First-principles data

According to r2SCAN meta-GGA, a free-standing 0.46 nm thick (111) film of Al in Fm-3m (2 atomic layers, 300 K, current along [10-1]) (remark: not checked against measurements) has a ballistic Landauer conductance per unit width at μ − EF = +0.2 eV of 8.49 G₀/nm. According to PBEsol + non-self-consistent spin-orbit coupling on rescaled r2SCAN geometries, a free-standing 0.64 nm thick (11-20) film of IrAl3 in No. 194 (at 300 K, for charge transport in the [0001] direction in a slab of 3 atomic planes) (remark: not checked against measurements) has a ballistic Landauer conductance per width of 3.22 G₀/nm, a ballistic conductance per unit area of 0.390 ×10¹⁵ S/m², a per-area ballistic conductance ratio (G/A)/(G/A)_bulk of 1.03 and a conductivity ratio σ/σ_bulk assuming equal, constant relaxation times of 0.820. According to PBEsol on rescaled r2SCAN geometries, a free-standing 0.63 nm thick (100) film of AlCu3 in No. 59 (3-layer slab (a shorter than b), T = 300 K, transport along [001]) (remark: not checked against measurements) has a ballistic Landauer conductance per width of 8.20 G₀/nm, a ballistic conductance per unit area of 1.01 ×10¹⁵ S/m², a per-area ballistic conductance ratio (G/A)/(G/A)_bulk of 1.06 and a conductivity ratio σ/σ_bulk assuming equal, constant relaxation times of 1.06. According to r2SCAN meta-GGA, a free-standing 1.91 nm thick (110) film of ZrSi2 in Cmcm (32 atomic layers, both faces Si-terminated and cut 0.37 Å above the next Si layer, 300 K, current along [001]) (remark: not checked against measurements) has a ballistic Landauer conductance per width of 5.64 G₀/nm, a ballistic conductance per unit area of 0.229 ×10¹⁵ S/m², a per-area ballistic conductance ratio (G/A)/(G/A)_bulk of 0.611 and a conductivity ratio σ/σ_bulk assuming equal, constant relaxation times of 0.328. At the PBEsol + non-self-consistent spin-orbit coupling on rescaled r2SCAN geometries level, a free-standing 0.73 nm thick (100) film of AlPt in No. 198 (6 atomic planes, top and bottom Al/Pt-terminated and truncated 0.92 Å above the next Al/Pt plane, ordered N adatoms on the top face at a coverage of 4.2 nm⁻², 300 K, in-plane transport along the better-conducting <100> axis) (remark: not checked against measurements) shows a ballistic Landauer conductance per unit width at μ − EF = -0.2 eV of 2.99 G₀/nm, a ballistic Landauer conductance per unit width at μ − EF = -0.1 eV of 2.76 G₀/nm, a ballistic Landauer conductance per unit width at μ − EF = +0.1 eV of 3.44 G₀/nm and a ballistic Landauer conductance per unit width at μ − EF = +0.2 eV of 2.68 G₀/nm. At the RPBE on rescaled r2SCAN geometries level, a free-standing 0.36 nm thick (110) film of ScAl2 in No. 227 (3 atomic planes, both outermost planes Al, [1-10] transport at 300 K) (remark: not checked against measurements) shows a ballistic Landauer conductance per unit width at μ − EF = -0.2 eV of 5.43 G₀/nm, a ballistic Landauer conductance per unit width at μ − EF = -0.1 eV of 4.80 G₀/nm, a ballistic Landauer conductance per unit width at μ − EF = +0.1 eV of 2.89 G₀/nm and a ballistic Landauer conductance per unit width at μ − EF = +0.2 eV of 2.38 G₀/nm. According to PBEsol + non-self-consistent spin-orbit coupling on rescaled r2SCAN geometries, a free-standing 2.96 nm thick (110) film of rhodium metal in No. 225 (at 300 K, for charge transport in the [1-10] direction in a slab of 22 atomic planes) (remark: not checked against measurements; functionals differ widely on its moments) has a ballistic Landauer conductance per width of 62.3 G₀/nm, a ballistic conductance per unit area of 1.64 ×10¹⁵ S/m², a per-area ballistic conductance ratio (G/A)/(G/A)_bulk of 0.719 and a conductivity ratio σ/σ_bulk assuming equal, constant relaxation times of 0.559. According to RPBE on rescaled r2SCAN geometries, a free-standing 5.08 nm thick (100) film of titanium nitride in No. 225 (at 300 K, for charge transport in the [001] direction in a slab of 24 atomic planes) (remark: not checked against measurements) has a ballistic Landauer conductance per unit width at μ − EF = -0.2 eV of 66.1 G₀/nm, a ballistic Landauer conductance per unit width at μ − EF = -0.1 eV of 69.1 G₀/nm, a ballistic Landauer conductance per unit width at μ − EF = +0.1 eV of 73.4 G₀/nm and a ballistic Landauer conductance per unit width at μ − EF = +0.2 eV of 76.4 G₀/nm. At the PBEsol on rescaled r2SCAN geometries level, a free-standing 0.61 nm thick (110) film of AlMo3 in No. 223 ([1-10] transport at 300 K, 7 atomic layers, two Mo-terminated surfaces with an as-cut outer Mo–Al interlayer distance of 0.87 Å) (remark: not checked against measurements; functionals differ widely on its moments) shows a ballistic Landauer conductance per width of 4.43 G₀/nm, a ballistic conductance per unit area of 0.563 ×10¹⁵ S/m², a per-area ballistic conductance ratio (G/A)/(G/A)_bulk of 1.16 and a conductivity ratio σ/σ_bulk assuming equal, constant relaxation times of 0.415. According to RPBE on rescaled r2SCAN geometries, a free-standing 1.1 nm thick (100) film of copper dialuminide in No. 140 (atomic layers: 11, termination: Al on both faces, as-cut spacing to next Al layer: 1.09 Å, adsorbate: ordered H on top face, coverage: 3.5 atoms/nm², temperature: 300 K, transport direction: [010]) (remark: not checked against measurements; partly reconstructed from the ideal cut) has a ballistic Landauer conductance per width of 9.64 G₀/nm, a ballistic conductance per unit area of 0.666 ×10¹⁵ S/m², a per-area ballistic conductance ratio (G/A)/(G/A)_bulk of 0.706, a conductivity ratio σ/σ_bulk assuming equal, constant relaxation times of 0.533 and a G_bal/G_bal,clean along the same crystal direction of 0.756. At the RPBE on rescaled r2SCAN geometries level, a free-standing 1.7 nm thick (100) film of purple plague in No. 225 (11 atomic planes, both outermost planes Al, [001] transport at 300 K) (remark: not checked against measurements) shows a ballistic Landauer conductance per unit width at μ − EF = -0.2 eV of 18.1 G₀/nm, a ballistic Landauer conductance per unit width at μ − EF = -0.1 eV of 18.4 G₀/nm, a ballistic Landauer conductance per unit width at μ − EF = +0.1 eV of 16.7 G₀/nm and a ballistic Landauer conductance per unit width at μ − EF = +0.2 eV of 16.2 G₀/nm. According to r2SCAN meta-GGA, a free-standing 1.95 nm thick (100) film of AlOs in No. 221 (13 atomic planes, both outermost planes Al, [011] transport at 300 K) (remark: not checked against measurements) has a ballistic Landauer conductance per unit width at μ − EF = -0.2 eV of 29.0 G₀/nm, a ballistic Landauer conductance per unit width at μ − EF = -0.1 eV of 28.3 G₀/nm, a ballistic Landauer conductance per unit width at μ − EF = +0.1 eV of 24.7 G₀/nm and a ballistic Landauer conductance per unit width at μ − EF = +0.2 eV of 21.8 G₀/nm.